Ca2MgPt7P3 (space group I-4m2) was studied in LDA, where its electronic DOS in a window of about ±0.4 eV centered on the Fermi energy equals 0.333 states/eV per atom.

Within r2SCAN, Hf2Ta5MoC6 (space group P1) is found to have a length of lattice vector a of 3.152 angstrom, a b-axis length of 5.413 angstrom and a c of 10.52 angstrom.

Within PBEsol, La3Cu (100) (space group Imm2, orthorhombic) (3.6 Å thick layer) is found to have an electronic DOS in a window of about ±0.2 eV centered on the Fermi energy of 1.552 states/eV per atom.

Within PBEsol, Ti8Ta2Al4C5Cl (space group Cm, monoclinic) (far configuration) is found to have an electronic DOS in a window of about ±0.4 eV centered on the Fermi energy of 0.423 states/eV per atom.

Within HSE06, TaNbCN (space group P6_3mc, hexagonal) is found to have an electronic DOS in a window of about ±0.4 eV centered on the Fermi energy of 0.255 states/eV per atom.

Within LDA, In2PSb (100) (space group C2, monoclinic) (17.5 Å thick layer) is found to have an electron affinity of 4.42 eV.

Within LAK, neutral Al on the Si site in pyrope garnet Mg3Al2Si3O12 (80-atom supercell, elemental reference states) (remark: doubtful: it includes the strain energy of another functional's geometry) is found to have a formation energy of 2.71 eV.

Sr2FeNbO6 (space group P2_1/c, monoclinic) was studied in PBEsol (remark: not the ground state), where its heat of formation equals -2.61 eV/atom.

Within PBEsol, Ag2CdSiS3Te (010) (space group Cm, monoclinic) (15.7 Å thick layer) is found to have a surface energy of 0.35 J/m^2.

Neutral Co on the B site (site 2 of 8) in Co7NiB8 (space group Pm, monoclinic) (supercell size: 32 atoms) was studied in PBEsol, where its mean radial displacement of the defect's first coordination shell (positive outward) equals 0.128 angstrom and its maximum host-atom displacement equals 0.203 angstrom.

Within HSE06, Bi substituting for Sn in a sheet of HfSn2S6 (1 in 8) is found to have a calculated max. energy gap near E_F of 0.828 eV and a maximum atom-resolved spin moment of 0.099 μ_B.

Sb at the Te position (site 2 of 2) in Cd3SeTe2 (space group P6_3mc, hexagonal) (substitution level 1/12) was studied in HSE06 (remark: doubtful: a missing or small moment may come from starting with too little spin, or none), where its net spin magnetisation per cell equals 0.000 μ_B and its maximum atom-resolved spin moment equals 0.000 μ_B.

Rb2SrSn2S4 (space group C2/m, monoclinic) was studied in HSE06, where its cell volume per atom equals 31.0 Å³ per atom.

The (10-10) surface of Fe3Co2Pt (space group P-3m1) (10.5 Å film) was studied in HSE06 (remark: doubtful: the result may have an error that comes from the set-up or the analysis), where its maximum atom-resolved spin moment equals 3.443 μ_B.

A neutral vacant Cu site (next to 10 Cu and 2 Rh) in RhCu7 (space group Fm-3m, cubic) (supercell size: 32 atoms) was studied in LDA, where its electronic DOS in a window of about ±0.4 eV centered on the Fermi energy equals 0.505 states/eV per atom.

Mo5RhAl2 (space group P-4m2, tetragonal) was studied in PET-OMAD-S (machine-learned potential), where its cell volume per atom equals 14.7 Å³ per atom.